According to DFT-PBEsol, RhTi3 [Cmcm] has a Debye characteristic temperature from elastic data of 412.5 K.
According to PET-OMAD-S (machine-learned potential), Au2GeS4Zn [Pmn21] has a Debye characteristic temperature from elastic data of 199.5 K.
According to PET-OMat-S (machine-learned potential), GeSi3C3Sn [Amm2] has a Debye characteristic temperature from elastic data of 599.3 K.
At the DFT-PBEsol level, AuSbSn2 [R3m] shows a Debye characteristic temperature from elastic data of 144.3 K.
At the DFT-PBEsol level, AgCu3O4 [Pmmm] shows a Debye characteristic temperature from elastic data of 254.9 K.
According to DFT-r2SCAN, Ti3FeRu5Si3 [Imm2] has a Debye characteristic temperature from elastic data of 592.2 K.
According to DFT-r2SCAN, Nb4Co3Ni3Al2 [Pm] has a Debye characteristic temperature from elastic data of 489.5 K.
According to MACE-MPA-0 (machine-learned potential), Ba2GaIn3O8 [R-3m] has a Debye characteristic temperature from elastic data of 275.8 K.
According to DFT-PBEsol, CeO6Ti2 [P-31m] has a Debye characteristic temperature from elastic data of 497.1 K.
At the DFT-r2SCAN level, Zr2CoNiBi2 [P-4m2] shows a Debye characteristic temperature from elastic data of 304.1 K.
At the DFT-PBEsol level, Cu2SeSiTe2 [Cmc21] shows a Debye characteristic temperature from elastic data of 251.4 K.
At the PET-OMat-S (machine-learned potential) level, MoPd4W [Pmmn] shows a Debye characteristic temperature from elastic data of 354.0 K.